First-principles data

crystal & symmetry & system & theory & remark & result \\
\hline
(100) Al2 Nb1 Ni1 surface & I4̄m2, #119 & 3.8 Å slab & GGA-PBE & - & mean NN distance 2.538 Å; film thickness (nucleus to nucleus) 2.754 Å; minimum distance between any two atoms 2.487 Å \\
Co (cobalt) & Fm3̄m, #225 & (111) surface plane, 15.9 Å slab & GGA-PBE & doubtful & mean NN distance 2.424 Å; film thickness (nucleus to nucleus) 13.87 Å; minimum distance between any two atoms 2.406 Å \\
(112̄0) Au1 In2 Ni2 surface & P3m1, #156 & 6.4 Å slab & GGA-PBEsol & - & mean NN distance 2.547 Å; film thickness (nucleus to nucleus) 4.588 Å; minimum distance between any two atoms 2.475 Å \\
(100) Mn1 Ta1 surface & Cmmm, #65 & 8.0 Å slab & GGA-PBE & - & mean NN distance 2.541 Å; film thickness (nucleus to nucleus) 6.421 Å; minimum distance between any two atoms 2.481 Å \\
IrCo2Ni & Pmmm & (110) surface, 8.4 Å film & GGA-PBE & not the ground state & mean NN distance 2.493 Å; film thickness (nucleus to nucleus) 6.338 Å; minimum distance between any two atoms 2.460 Å \\
(010) Pt1 Si1 Zr1 surface & Pnma, #62 & 7.8 Å slab & GGA-PBE & - & mean NN distance 2.537 Å; film thickness (nucleus to nucleus) 6.236 Å; minimum distance between any two atoms 2.379 Å \\
In₂O₃ (indium(III) oxide) & C2/m, #12 & (100) surface plane, 11.6 Å slab & GGA-PBEsol & - & mean NN distance 2.089 Å; film thickness (nucleus to nucleus) 10.27 Å; minimum distance between any two atoms 2.047 Å \\
(112̄0) Cu1 Sb1 Sr1 surface & P6₃/mmc, #194 & 8.9 Å slab & GGA-PBEsol & - & mean NN distance 2.730 Å; film thickness (nucleus to nucleus) 6.896 Å; minimum distance between any two atoms 2.478 Å \\
FeCl₂ (ferrous chloride) & R3̄m, #166 & two-dimensional (2D) nanosheet, number of layers: 3 & rev-vdW-DF2 & - & mean NN distance 2.450 Å; thickness excluding van der Waals radii 14.62 Å; mean interlayer distance 5.898 Å \\
(001) alpha-cristobalite silica surface & P4₃2₁2, #96 & 8.8 Å slab & GGA-PBE & - & mean NN distance 1.596 Å; film thickness (nucleus to nucleus) 8.119 Å; minimum distance between any two atoms 1.527 Å \\
(112̄0) C2 Si1 Ta1 surface & R3m, #160 & 9.6 Å slab & r²SCAN & - & mean NN distance 1.905 Å; film thickness (nucleus to nucleus) 8.173 Å; minimum distance between any two atoms 1.797 Å \\
In4AlAs2Sb3 & Cm & (010) surface, 8.9 Å film & GGA-PBEsol & - & mean NN distance 2.624 Å; film thickness (nucleus to nucleus) 7.513 Å; minimum distance between any two atoms 2.436 Å \\
(001) α-Sr₂CrO₄ surface & I4/mmm, #139 & 12.5 Å slab & GGA-PBEsol & - & mean NN distance 2.086 Å; film thickness (nucleus to nucleus) 10.17 Å; minimum distance between any two atoms 1.876 Å \\
ZrSiC2 & P63mc & (10-10) surface, 5.7 Å film & r²SCAN & - & mean NN distance 1.899 Å; film thickness (nucleus to nucleus) 5.270 Å; minimum distance between any two atoms 1.797 Å \\
PbSnSe2 & R-3m & (11-20) surface, 6.4 Å film & GGA-PBEsol & - & mean NN distance 2.889 Å; film thickness (nucleus to nucleus) 4.076 Å; minimum distance between any two atoms 2.834 Å \\
PdSn4 & - & (110) film, about 8 Å thick, with Pb for the outermost Sn & GGA-PBEsol & - & mean NN distance 2.702 Å; thickness excluding van der Waals radii 7.551 Å; nearest-neighbour separation between a substitutional atom and the host film 2.851 Å \\
(110) P1 Pb1 Se1 Y1 surface & P4/mmm, #123 & 5.9 Å slab & GGA-PBE & - & mean NN distance 2.804 Å; film thickness (nucleus to nucleus) 3.248 Å; minimum distance between any two atoms 2.640 Å \\
(001) Co3 Cu2 surface & Immm, #71 & 12.6 Å slab & GGA-PBE & - & mean NN distance 2.451 Å; film thickness (nucleus to nucleus) 11.29 Å; minimum distance between any two atoms 2.391 Å \\
(112̄0) As3 In5 P2 surface & R3m, #160 & 8.5 Å slab & GGA-PBEsol & - & mean NN distance 2.563 Å; film thickness (nucleus to nucleus) 7.077 Å; minimum distance between any two atoms 2.519 Å \\
(112̄0) delafossite PtCoO₂ surface & - & 4.2 Å slab & GGA-PBEsol & - & mean NN distance 1.865 Å; film thickness (nucleus to nucleus) 2.781 Å; minimum distance between any two atoms 1.827 Å \\
(110) Ga1 Li1 Mg2 surface & Fm3̄m, #225 & 6.9 Å slab & DFT-LDA & - & mean NN distance 2.815 Å; film thickness (nucleus to nucleus) 5.228 Å; minimum distance between any two atoms 2.798 Å \\
(112̄0) C1 Si3 surface & R3m, #160 & 4.9 Å slab & GGA-PBEsol & - & mean NN distance 1.979 Å; film thickness (nucleus to nucleus) 4.490 Å; minimum distance between any two atoms 1.808 Å \\
(112̄0) Mo1 N2 V1 surface & P6̄m2, #187 & 6.9 Å slab & GGA-PBEsol & - & mean NN distance 2.007 Å; film thickness (nucleus to nucleus) 5.545 Å; minimum distance between any two atoms 1.898 Å \\
Hf1 S1 Se3 Sn1 & - & two-dimensional (2D) nanosheet & GGA-PBE & - & mean NN distance 2.653 Å; thickness excluding van der Waals radii 3.218 Å; cell parameter a 7.499 Å; length of lattice vector b 13.35 Å; mean nearest-neighbour (NN) distance of sulfur for a coordination number of 3 2.601 Å; mean nearest-neighbour (NN) distance of selenium for a coordination number of 3 2.720 Å \\
(100) B2 V3 surface & P4/mbm, #127 & 11.4 Å slab & r²SCAN & - & mean NN distance 2.042 Å; film thickness (nucleus to nucleus) 10.30 Å; minimum distance between any two atoms 1.727 Å \\
(110) Be3 O4 Zn1 surface & Amm2, #38 & 3.9 Å slab & GGA-PBEsol & - & mean NN distance 1.575 Å; film thickness (nucleus to nucleus) 3.791 Å; minimum distance between any two atoms 1.462 Å \\
(110) chalcopyrite copper gallium diselenide surface & - & 10.0 Å slab & GGA-PBE & - & mean NN distance 2.406 Å; film thickness (nucleus to nucleus) 8.800 Å; minimum distance between any two atoms 2.344 Å \\
(010) As1 P1 Ta2 surface & Imm2, #44 & 10.2 Å slab & GGA-PBEsol & - & mean NN distance 2.512 Å; film thickness (nucleus to nucleus) 8.841 Å; minimum distance between any two atoms 2.459 Å \\
(112̄0) Mg1 S3 Zn2 surface & P3m1, #156 & 7.7 Å slab & GGA-PBEsol & - & mean NN distance 2.291 Å; film thickness (nucleus to nucleus) 6.307 Å; minimum distance between any two atoms 2.245 Å \\
BaCuO₂ (barium cuprate) & Cmcm, #63 & (001) surface plane, 4.0 Å slab & r²SCAN & - & mean NN distance 2.016 Å; film thickness (nucleus to nucleus) 2.397 Å; minimum distance between any two atoms 1.811 Å \\
(101̄1) trigonal tellurium surface & P3₁21, #152 & 14.8 Å slab & GGA-PBEsol & doubtful & mean NN distance 2.808 Å; minimum distance between any two atoms 2.645 Å \\
CuSnO2 & P4mm & sheet, 3 layers & PBE+D3(BJ) & - & mean NN distance 2.028 Å; thickness excluding van der Waals radii 9.983 Å; mean interlayer distance 4.225 Å \\